First-principles data

formula, system, functional, remark, result
reaction of the HF2⁻ anion with Si(GeH3)(OH)2–GeH3 (model compound for SiGe) that cleaves the Si–Ge linkage in water, "associative pathway, 3 additional explicit waters, etchant concentration 1 mol/L", ωB97M-V/SMD//B3LYP-D4, this method missed its lab check, "Gibbs energy of the reactant complex relative to the separated reactants (25 °C) 15.8 kJ/mol; Gibbs energy of the first transition state relative to the separated reactants (Si-F forms, 25 °C) 50.9 kJ/mol; Gibbs energy of the first intermediate relative to the separated reactants (adduct, 25 °C) 33.3 kJ/mol; Gibbs energy of the second transition state relative to the separated reactants (Si-Ge breaks, 25 °C) 37.0 kJ/mol; Gibbs energy of the second intermediate relative to the separated reactants (with the bond broken and a new group on the center, 25 °C) 15.0 kJ/mol; Gibbs energy of the third transition state relative to the separated reactants (H transfer, 25 °C) 34.0 kJ/mol"
"aqueous cleavage of the Si-O bond of Si(OH)-O at a corner of the cage Si4O6, whose other corners bear H (a cluster model of SiO2) by F⁻", "associative pathway, 3 additional explicit waters, etchant concentration 1 mol/L", r2SCAN-D4/SMD//B3LYP-D4, this method missed its lab check, "Gibbs energy of the reactant complex relative to the separated reactants (25 °C) 4.3 kJ/mol; Gibbs energy of the first transition state relative to the separated reactants (Si-F forms, 25 °C) 27.8 kJ/mol; Gibbs energy of the intermediate relative to the separated reactants (adduct, 25 °C) -4.5 kJ/mol; Gibbs energy of the second transition state relative to the separated reactants (Si-O breaks, 25 °C) -1.9 kJ/mol; Gibbs energy of the product complex relative to the separated reactants (25 °C) -66.2 kJ/mol"
aqueous-phase scission of the silicon–nitrogen bond in Si(NH2)3-N(CH3)SiH3 (a molecular model for SiCN) by the F⁻ ion, "associative pathway, 3 additional explicit waters, etchant concentration 1 mol/L", r2SCAN-D4/SMD//B3LYP-D4, this method missed its lab check, "Gibbs energy of the reactant complex relative to the separated reactants (25 °C) 24.3 kJ/mol; Gibbs energy of the first transition state relative to the separated reactants (Si-F forms, 25 °C) 65.0 kJ/mol; Gibbs energy of the first intermediate relative to the separated reactants (adduct, 25 °C) 42.4 kJ/mol; Gibbs energy of the second transition state relative to the separated reactants (H transfer, 25 °C) 60.0 kJ/mol; Gibbs energy of the second intermediate relative to the separated reactants (adduct, 25 °C) 57.7 kJ/mol; Gibbs energy of the third transition state relative to the separated reactants (Si-N breaks, 25 °C) 59.5 kJ/mol"
the aqueous cleavage of the Ge-O bond of GeCl2(OH)-OGeH3 (a cluster model of GeO2) by HF, "3 further explicit waters, etchant at 1 mol/L, associative path", PBE0-D3(BJ)/SMD//B3LYP-D4, this method missed its lab check, "Gibbs energy of the reactant complex relative to the separated reactants (25 °C) 14.7 kJ/mol; Gibbs energy of the first transition state relative to the separated reactants (Ge-F forms and 2 H transfers, 25 °C) 35.1 kJ/mol; Gibbs energy of the first intermediate relative to the separated reactants (adduct, 25 °C) 19.0 kJ/mol; Gibbs energy of the second transition state relative to the separated reactants (H transfer, 25 °C) 22.3 kJ/mol; Gibbs energy of the second intermediate relative to the separated reactants (adduct, 25 °C) 24.2 kJ/mol; Gibbs energy of the product complex relative to the separated reactants (25 °C) 18.4 kJ/mol"
Si-Br bond scission by HF in the halogen-etched Si model cluster Si(SiH3)3-Br in water, "associative pathway, 3 additional explicit waters, etchant concentration 1 mol/L", LC-ωPBE-D3(BJ)/SMD//B3LYP-D4, this method missed its lab check, "Gibbs energy of the reactant complex relative to the separated reactants (25 °C) 30.1 kJ/mol; Gibbs energy of the first transition state relative to the separated reactants (Si-F forms and 2 H transfers, 25 °C) 35.4 kJ/mol; Gibbs energy of the intermediate relative to the separated reactants (adduct, 25 °C) 4.1 kJ/mol; Gibbs energy of the product complex relative to the separated reactants (25 °C) -4.9 kJ/mol"
the aqueous cleavage of the Si-O bond of Si(CH3)3-OSiH3 (a cluster model of a low-k organosilicate) by HO2⁻ (keeping its O-O bond), "3 further explicit waters, etchant at 1 mol/L, associative path", PBE0-D3(BJ)/SMD//B3LYP-D4, this method missed its lab check, "Gibbs energy of the reactant complex relative to the separated reactants (25 °C) 21.7 kJ/mol; Gibbs energy of the first transition state relative to the separated reactants (Si-O forms, 25 °C) 61.9 kJ/mol; Gibbs energy of the intermediate relative to the separated reactants (adduct, 25 °C) 59.8 kJ/mol; Gibbs energy of the second transition state relative to the separated reactants (Si-O breaks, 25 °C) 68.5 kJ/mol; Gibbs energy of the product complex relative to the separated reactants (25 °C) 14.4 kJ/mol"
the aqueous cleavage of the Si-Si bond of SiH2(SiH3)-SiH3 (a cluster model of silicon) by H2F3⁻, "3 further explicit waters, etchant at 1 mol/L, associative path", ωB97M-V/C-PCM//B3LYP-D4, this method missed its lab check, "Gibbs energy of the reactant complex relative to the separated reactants (25 °C) 36.0 kJ/mol; Gibbs energy of the first transition state relative to the separated reactants (Si-F forms and 2 H transfers, 25 °C) 81.7 kJ/mol; Gibbs energy of the intermediate relative to the separated reactants (adduct, 25 °C) 73.9 kJ/mol; Gibbs energy of the second transition state relative to the separated reactants (Si-Si breaks and 2 H transfers, 25 °C) 107.3 kJ/mol; Gibbs energy of the product complex relative to the separated reactants (25 °C) -53.5 kJ/mol"
the aqueous cleavage of the Si-O bond of Si(OH)3-OTi(OH)3 (a cluster model of a silicate of Ti) by HF with H3O⁺, "3 further explicit waters, etchant at 1 mol/L, its parts already together, associative path", LC-ωPBE-D3(BJ)/SMD//B3LYP-D4, "this method missed its lab check; includes the metal's uptake of water; the metal may hold too few waters; forms with a further bridge, which can be much lower, were left out", "Gibbs energy of the reactant complex relative to the separated reactants (25 °C) 9.7 kJ/mol; Gibbs energy of the first transition state relative to the separated reactants (Si-F forms, 25 °C) 46.4 kJ/mol; Gibbs energy of the first intermediate relative to the separated reactants (adduct, 25 °C) 16.6 kJ/mol; Gibbs energy of the second transition state relative to the separated reactants (H transfer, 25 °C) 19.3 kJ/mol; Gibbs energy of the second intermediate relative to the separated reactants (adduct, 25 °C) 11.8 kJ/mol; Gibbs energy of the third transition state relative to the separated reactants (H transfer, 25 °C) 37.9 kJ/mol"
H3O⁺-assisted hydrolysis of Ga(OH)2(H2O)–NH2 (a cluster mimicking GaN) at the Ga–N bond in water, "explicit solvation by 3 extra waters, 1 molar etchant, hydrolytic mechanism", ωB97M-V/C-PCM//B3LYP-D4, this method missed its lab check; includes the metal's uptake of water; the metal may hold too few waters, "Gibbs energy of the reactant complex relative to the separated reactants (25 °C) -8.8 kJ/mol; Gibbs energy of the transition state relative to the separated reactants (Ga-N breaks and H transfer, 25 °C) 30.1 kJ/mol; Gibbs energy of the product complex relative to the separated reactants (25 °C) -23.4 kJ/mol"
aqueous-phase silicon–nitrogen bond scission by two HF in silicon nitride modeled as the SiF3-NHSiH3 cluster, "3 extra explicit H2O, [preassociated etchant] = 1 M, associative mechanism", PBE0-D3(BJ)/SMD//B3LYP-D4, this method missed its lab check, "Gibbs energy of the reactant complex relative to the separated reactants (25 °C) 25.0 kJ/mol; Gibbs energy of the first transition state relative to the separated reactants (Si-F forms and H transfer, 25 °C) 32.3 kJ/mol; Gibbs energy of the first intermediate relative to the separated reactants (adduct, 25 °C) 8.6 kJ/mol; Gibbs energy of the second intermediate relative to the separated reactants (adduct, 25 °C) -15.2 kJ/mol; Gibbs energy of the third transition state relative to the separated reactants (Si-F forms and H transfer, 25 °C) -0.6 kJ/mol; Gibbs energy of the third intermediate relative to the separated reactants (adduct, 25 °C) -54.8 kJ/mol"
"aqueous cleavage of the Si-O bond of Si(OH)-O at a corner of the cage Si4O6, whose other corners bear H (a cluster model of SiO2) by water", "in neat water with 3 additional explicit waters, associative route", LC-ωPBE-D3(BJ)/SMD//B3LYP-D4, this method missed its lab check, "Gibbs energy of the reactant complex relative to the separated reactants (25 °C) 15.0 kJ/mol; Gibbs energy of the first transition state relative to the separated reactants (Si-O forms, 25 °C) 40.6 kJ/mol; Gibbs energy of the first intermediate relative to the separated reactants (adduct, 25 °C) 24.5 kJ/mol; Gibbs energy of the second intermediate relative to the separated reactants (adduct, 25 °C) 44.0 kJ/mol; Gibbs energy of the third transition state relative to the separated reactants (Si-O breaks and H transfer, 25 °C) 61.4 kJ/mol; Gibbs energy of the product complex relative to the separated reactants (25 °C) -57.2 kJ/mol"
Si-Si bond cleavage in Si(OH)3-SiH3 (a cluster model of silicon) by H3PO4 in aqueous solution, "associative pathway, 3 additional explicit waters, etchant concentration 1 mol/L", ωB97M-V/SMD//B3LYP-D4, this method missed its lab check, "Gibbs energy of the reactant complex relative to the separated reactants (25 °C) 19.7 kJ/mol; Gibbs energy of the intermediate relative to the separated reactants (adduct, 25 °C) 59.2 kJ/mol; Gibbs energy of the second transition state relative to the separated reactants (Si-Si breaks and 3 H transfers, 25 °C) 97.9 kJ/mol; Gibbs energy of the product complex relative to the separated reactants (25 °C) -99.7 kJ/mol"
"aqueous cleavage of the Si-O bond of Si(OH)-O at a corner of the cube Si8O12, whose other corners bear H (a cluster model of SiO2) by HF2⁻", "associative pathway, 3 additional explicit waters, etchant concentration 1 mol/L", ωB97M-V/C-PCM//B3LYP-D4, this method missed its lab check, "Gibbs energy of the reactant complex relative to the separated reactants (25 °C) 20.0 kJ/mol; Gibbs energy of the intermediate relative to the separated reactants (adduct, 25 °C) 14.1 kJ/mol; Gibbs energy of the second transition state relative to the separated reactants (Si-O breaks and H transfer, 25 °C) 54.7 kJ/mol; Gibbs energy of the product complex relative to the separated reactants (25 °C) 16.9 kJ/mol"
aqueous oxidation of the Si-Si bond of SiH(OH)-SiH2 in the ring SiH(OH)(SiH2)4 (a cluster model of amorphous silicon) by peracetic acid, "with 3 extra water molecules treated explicitly, 1 mol L⁻¹ etchant, oxidation via a multistep mechanism", LC-ωPBE-D3(BJ)/SMD//B3LYP-D4, this method missed its lab check, "Gibbs energy of the reactant complex relative to the separated reactants (25 °C) 15.9 kJ/mol; Gibbs energy of the first transition state relative to the separated reactants (Si-O forms, 25 °C) 77.4 kJ/mol; Gibbs energy of the intermediate relative to the separated reactants (adduct, 25 °C) 64.2 kJ/mol; Gibbs energy of the second transition state relative to the separated reactants (Si-O forms, Si-Si breaks and O-O breaks, 25 °C) 93.5 kJ/mol; Gibbs energy of the product complex relative to the separated reactants (25 °C) -506.8 kJ/mol"
"aqueous Si–O hydrolysis (cluster: Si(OH)3-OSiH3, model for: SiO2, reagent: H2O, assisting species: H3PO4)", "associative pathway, 3 additional explicit waters, etchant concentration 1 mol/L", LC-ωPBE-D3(BJ)/SMD//B3LYP-D4, this method missed its lab check, "Gibbs energy of the reactant complex relative to the separated reactants (25 °C) 12.9 kJ/mol; Gibbs energy of the first transition state relative to the separated reactants (Si-O forms, 25 °C) 64.4 kJ/mol; Gibbs energy of the first intermediate relative to the separated reactants (adduct, 25 °C) 62.4 kJ/mol; Gibbs energy of the second transition state relative to the separated reactants (H transfer, 25 °C) 71.2 kJ/mol; Gibbs energy of the second intermediate relative to the separated reactants (adduct, 25 °C) 70.1 kJ/mol; Gibbs energy of the third intermediate relative to the separated reactants (adduct, 25 °C) 81.9 kJ/mol"
the aqueous cleavage of the Si-Si bond of SiH3-SiH3 (a cluster model of silicon) by NH2O⁻, "3 further explicit waters, etchant at 1 mol/L", ωB97M-V/C-PCM//B3LYP-D4, this method missed its lab check, Gibbs energy of the reactant complex relative to the separated reactants (25 °C) 18.5 kJ/mol; Gibbs energy of the product complex relative to the separated reactants (25 °C) -83.7 kJ/mol